DFT results

Formula  Symmetry  System  Method  Remark  Result
YIn5AlN7  R3m, #160  -  GGA-PBEsol  -  m_h* (harmonic average over directions) 0.633 m_0
Pb5SSe3Te  I4mm, #107  -  LAK  -  m_h* (harmonic average over directions) 0.248 m_0
Li3ClI2  Imm2  -  r²SCAN  -  m_h* (harmonic average over directions) 1.109 m_0
C3H6N6O5  P21/c, #14  under an applied pressure of 6 GPa  optB88-vdW  -  m_h* (harmonic average over directions) 5.634 m_0
C4H10N2O2  Pnma  +0.8% biaxial strain in the (100) plane  r2SCAN+D4  -  m_h* (harmonic average over directions) 3.237 m_0; E_strain 0.155 meV atom⁻¹; mean biaxial stress (tension positive) 0.361 GPa
C6Al2Cl10N2S4  P-1, #2  -  rVV10  -  m_h* (harmonic average over directions) 2.661 m_0
Li2SnGeS4  Cm, #8  biaxial ε_∥ = -1%, (100) plane  LAK  doubtful  m_h* (harmonic average over directions) 0.706 m_0
Ca3SrTa2O9  P-3m1, #164  -  GGA-PBEsol  doubtful  m_h* (harmonic average over directions) 1.725 m_0
Sc2BiSbSe6  Cm, #8  sheared by +4.5% between the [001] and [010] axes  r2SCAN+D3(BJ)  -  m_h* (harmonic average over directions) 0.612 m_0; E_strain 5.269 meV atom⁻¹; tangential stress 1.442 GPa
C5H13Cl3N2Cd  P21, #4  -  r2SCAN+D3(BJ)  doubtful  m_h* (harmonic average over directions) 3.190 m_0
BaSrGa2F10  Imm2, #44  -  GGA-PBEsol  doubtful  m_h* (harmonic average over directions) 2.370 m_0
Cd3Mg2Se4Te  R3m, #160  -  BEEF-vdW  -  m_h* (harmonic average over directions) 0.289 m_0